Calculated properties

Compound  Symmetry  System  Functional  Distance from Li to C (the 3 nearest C) [Å]  Stretching force constant between Li and C (the 3 nearest C) [eV/Å²]  Distance from Li to C (the 4th nearest C) [Å]  Stretching force constant between Li and C (the 4th nearest C) [eV/Å²]
4H-carborundum  P6_3mc, No. 186  substitutional lithium impurity at the silicon site, 4H polytype, quasi-cubic (k) Si site, charge -3  DFT-PBEsol  2.02  3.4  2.05  3.0